CaS$_{2}$C$_{2}$O$_{6}$H$_{6}$ (R$\bar{3}$) by rev-vdW-DF2 => enthalpy of formation -1.13 eV per atom